[r2SCAN] Hg4SrAs2 (space group R-3m): density = 9.664 g/cm³, mean distance to the nearest neighbour = 2.928 Å, lattice constant a = 5.026 Å, lattice constant c = 24.50 Å, mean distance from the Hg site to its first shell of neighbours = 3.194 Å